DFT results

Ba2 Sb2 Zn1 [Ibam], temperature: 300 / HSE06 hybrid DFT / lattice thermal conductivity in its best direction at 300 K by the Boltzmann equation in HSE06 1.55 W/(m K) / mean lattice thermal conductivity with one isotope of each element at 300 K by the Boltzmann equation in HSE06 1.35 W/(m K) / share of the heat-carrying phonons' scattering that is by four-phonon collisions at 300 K by the Boltzmann equation in HSE06 6.9 % / free path beyond which half of the heat is carried at 300 K by the Boltzmann equation in HSE06 20.2 nm / lattice thermal conductivity along a at 300 K by the Boltzmann equation in HSE06 1.35 W/(m K) / lattice thermal conductivity along b at 300 K by the Boltzmann equation in HSE06 1.12 W/(m K)
Cd2PbSiP4 [I-4] / a thermal average over PBEsol's bands (fitted to HSE06's, with spin-orbit coupling) / holes' conductivity mass on HSE06's bands 0.770 mₑ
B1 N1 Ti2 [Cmcm] / r2SCAN+rVV10 / highest vibration at Γ, without the longitudinal shift 804 cm⁻¹ / strongest Raman line between 700 and 1400 cm⁻¹ 804 cm⁻¹
B3 Mo5 [I4/mcm], (112) slab / r2SCAN meta-GGA / surface energy 3.04 J/m2